{"formula": "Ag2YAuCl6", "sg": "Fm-3m", "xc": "WC", "remark": "doubtful: it includes the strain energy of another functional's geometry", "formation energy [eV per atom]": -0.75}
{"formula": "PdNi2", "sg": "Immm", "xc": "MACE-MPA-0 (machine-learned potential)", "formation energy [eV per atom]": 0.04}
{"formula": "rhombohedral Mg5In", "sg": "R32", "xc": "DFT-LDA", "remark": "doubtful: it includes the strain energy of another functional's geometry", "formation energy [eV per atom]": -0.06}
{"formula": "monoclinic thorium titanate", "sg": "C2/c", "xc": "SevenNet-0 (machine-learned potential)", "formation energy [eV per atom]": -3.37, "measured": "ThTi2O6 (monoclinic (thorutite), C2/m): formation enthalpy -3095 kJ/mol, or -3.5642 eV/atom (298 K)"}
{"formula": "rhombohedral NaLiTaNbO6", "sg": "R3", "xc": "revTPSS", "remark": "doubtful: it includes the strain energy of another functional's geometry", "formation energy [eV per atom]": -2.49}
{"formula": "zinc-blende SiSn", "xc": "DFT (r2SCAN)", "formation energy [eV per atom]": 0.15}
{"formula": "NiAs-type niobium monosulfide", "xc": "DFT (PBEsol)", "formation energy [eV per atom]": -1.12}
{"formula": "monoclinic SnGeSiN4", "sg": "Pm", "xc": "PET-OMat-S+D3(BJ) (machine-learned potential)", "formation energy [eV per atom]": -0.32}
{"formula": "tetragonal Pb3Mn2O7", "sg": "I4/mmm", "xc": "PBE+U", "formation energy [eV per atom]": -1.59}
{"formula": "trigonal YGa3Al2N6", "sg": "P3m1", "xc": "DFT-LDA", "remark": "doubtful: it includes the strain energy of another functional's geometry", "formation energy [eV per atom]": -1.18}
{"formula": "cubic NbTiMo2", "sg": "Fm-3m", "xc": "DFT (PBEsol)", "formation energy [eV per atom]": -0.10}
{"formula": "Hf3NbS8", "sg": "I-42m", "xc": "DFT-LDA", "remark": "doubtful: it includes the strain energy of another functional's geometry", "formation energy [eV per atom]": -1.29}
{"formula": "orthorhombic GaBAsSb", "sg": "Pmm2", "xc": "PBE+D3(BJ)", "formation energy [eV per atom]": 0.20}
{"formula": "trigonal TaNbN2", "sg": "P3m1", "xc": "WC", "remark": "doubtful: it includes the strain energy of another functional's geometry", "formation energy [eV per atom]": -0.89}
{"formula": "Na2GaAlO4", "sg": "Pc", "xc": "DFT (r2SCAN)", "remark": "doubtful: it includes the strain energy of another functional's geometry", "formation energy [eV per atom]": -2.48}
{"formula": "tetragonal BaVO2S", "sg": "P4/mmm", "xc": "DFT (PBEsol)", "formation energy [eV per atom]": -2.04}